According to r2SCAN, hexagonal Y<sub>2</sub>ScBi<sub>2</sub>Te (P6<sub>3</sub>/mmc) has a formation energy per atom of -1.18 eV atom⁻¹.
According to r2SCAN, monoclinic BaMnTaN<sub>3</sub> (C2/c) has a formation energy per atom of -1.11 eV atom⁻¹.
According to r²SCAN+rVV10, trigonal Mg<sub>5</sub>CrAs<sub>4</sub> (P-3m1) has a formation energy per atom of -0.41 eV atom⁻¹.
According to r2SCAN, tetragonal Mg<sub>2</sub>Ta<sub>7</sub>V<sub>2</sub>Be<sub>32</sub>C<sub>26</sub> (P4/mmm) has a formation energy per atom of -0.34 eV atom⁻¹.
According to r2SCAN, hexagonal YSc<sub>4</sub>N<sub>5</sub> (P6<sub>3</sub>/mmc) has a formation energy per atom of -1.97 eV atom⁻¹.
At the r2SCAN level, monoclinic LiSrCuO<sub>2</sub> (Cm) (without spin polarization) shows a formation energy per atom of -1.89 eV atom⁻¹.
At the r²SCAN+rVV10 level, orthorhombic YScTe<sub>3</sub> (Pnma) shows a formation energy per atom of -1.54 eV atom⁻¹.
According to r²SCAN+U, CuMg2NiO4 (Imma) has a formation energy per atom of -1.99 eV atom⁻¹.
At the r²SCAN+U level, monoclinic Li<sub>4</sub>Mn<sub>3</sub>V(PO<sub>4</sub>)<sub>4</sub> (Pm) shows a formation energy per atom of -2.53 eV atom⁻¹.
At the r2SCAN level, monoclinic Fe<sub>2</sub>Nb<sub>4</sub>O<sub>13</sub> (C2/m) shows a formation energy per atom of -2.54 eV atom⁻¹.
According to r²SCAN+U, tetragonal CaFeO<sub>2</sub> (I4<sub>1</sub>/amd) has a formation energy per atom of -2.36 eV atom⁻¹.
According to r2SCAN, monoclinic Li<sub>4</sub>SeO<sub>5</sub> (C2/c) has a formation energy per atom of -1.73 eV atom⁻¹.